Formula & Space group & System & Functional & Remark & net spin moment [μ_B/atom] & measured \\
\hline
Ta2Cr3CN4 & P3m1 & - & DFT (r2SCAN) & - & 0.17 & - \\
rock salt holmium nitride & - & - & DFT (PBEsol) & - & 2.00 & saturation moment per atom 4.6 μB (0 K) \\
Ti2Ta2Ru5Ni & P4mm & -1.2% uniaxial strain along [100] & DFT (PBEsol) & - & 0.06 & - \\
fcc Fe & Fm-3m & - & DFT (PBE) & not the ground state & 1.06 & Fe (fcc, Fm-3m): saturation moment per atom 2.5 μB (film, metastable fcc, epitaxial, high-spin, lattice constant 3.65 A) \\
CrMnO4 & Cmmm & at 5 GPa & DFT (PBEsol) & - & 0.15 & Mn0.5Cr0.5O2 (alloy, orthorhombically distorted rutile, CaCl2 type, Pnnm) at ambient pressure: saturation moment per atom 0.107 μB \\
MnPtCoNi5 & Pmmm & - & DFT (PBE) & - & 1.02 & - \\
Mn2Fe2PdNi3 & P4mm & -1.5% uniaxial strain along [001] & DFT (PBEsol) & - & 1.87 & - \\
La3CoPbO8 & Cmcm & - & DFT (r2SCAN) & - & 0.00 & - \\